First-principles data

transition-state theory on rev-vdW-DF2//r2SCAN+rVV10 predicts that the reaction O-[C3H7Cl2Si]* + HfCl4 → O-HfCl3* + [C3H7Cl2Si]Cl* at a full inhibitor layer of trichloro(propyl)silane (bound by Si(nPr)Cl3 + H* → SiC3H7Cl2* + HCl; 2.5 per nm²), less one molecule per cell, on OH-terminated amorphous HfO2 (6.7 OH nm⁻²) (in-plane cell area 1.19 nm², pressure of the gas 10 Pa) (remark: not checked against measurements; an unconfirmed saddle; one patch of a glass that a learned potential made; with estimated vibrations) has a decadic logarithm of the rate coefficient in s⁻¹ for reaction out of the adsorbed state at 250 °C of 0.4.